First-principles data

Task: estimate the hybrid DFT (HSE06) result for the (O_As + V_As) complex in ZB GaAs (total magnetic moment 1 μB for q = +1 and 0 μB for q = 0, metastable configuration at q = +1) (remark: one charge is never the lowest (negative U)).
Answer: (0/+1) donor level above the valence band 0.35 eV and (0/+1) donor level below the conduction band 1.01 eV

Q: What does HISS give for the Au_Mg defect in periclase (MgO) (N↑ − N↓ equivalent to 1 μB at q = 0 and 0 μB at q = -1) (remark: this method missed its lab check)?
A: The (−1/0) acceptor level above the valence band is 4.11 eV and the (−1/0) acceptor level below the conduction band is 3.70 eV.

Q: What does hybrid DFT (HSE06) give for the (Cl_O + Nb_Zr) complex in monoclinic ZrO2 (most stable geometry for each charge state) (remark: not checked against measurements)?
A: The (−1/0) acceptor level above the valence band is 5.02 eV, the pressure coefficient of the (0/-1) transition level relative to the valence band maximum is 11 meV/GPa and the d(EC − ET)/dp, 0/-1 level is -15 meV/GPa.

Q: What does r²SCAN+rVV10 with HSE06 band edges give for the Ni_Mo defect in 2H-MoSe2 (remark: less sure for a partly filled d or f shell; a charge may not be stable; this method missed its lab check)?
A: The (−2/−1) double acceptor level above the valence band is 1.16 eV and the (−2/−1) double acceptor level below the conduction band is 0.23 eV.

Task: estimate the r²SCAN with HSE06 band edges result for the Mg_La defect in cubic La2O3 (at the 8a Wyckoff position with 6 O nearest neighbours, average distance 2.45 Å) (remark: r2SCAN misplaces the host's 4f levels; the host's gap may be too narrow; the carriers probably lie mostly on the host's atoms; this method missed its lab check).
Answer: (+1/+2) double donor level above the valence band 0.70 eV, (+1/+2) double donor level below the conduction band 4.22 eV, (−1/+1) transition level above the valence band 1.17 eV and (−1/+1) transition level below the conduction band 3.76 eV

Task: estimate the DFT (r2SCAN) result for the (Sn_Hf + Sn_Hf) complex in m-HfO2 (most stable geometry for each charge state) (remark: its two charges lie on unlike sites or axes; not checked against measurements).
Answer: (−2/0) transition level above the valence band 3.75 eV, pressure coefficient of the (0/-2) transition level relative to the valence band maximum 54 meV/GPa and d(EC − ET)/dp, 0/-2 level -48 meV/GPa

Task: estimate the r²SCAN with HSE06 band edges result for Ba on Sn's site in Zn2SnO4 (P4122) (remark: the host's gap may be too narrow; the carriers probably lie mostly on the host's atoms).
Answer: (−2/−1) double acceptor level above the valence band 1.96 eV and (−2/−1) double acceptor level below the conduction band 1.31 eV

Q: What does hybrid DFT (HSE06) give for amorphous InGaZnO4 containing an O_i defect (at a site where it rests at charge 0 as a peroxide ion, with O bonded to Ga at 1.86 Å, and O bonded to Zn at 2.01 Å, In at 2.15 Å) (remark: a learned potential made the glass; not checked against measurements, and a related check on crystals missed; one site in one model; includes a lasting rearrangement of the glass)?
A: The (−2/0) transition level above the valence band is 1.45 eV.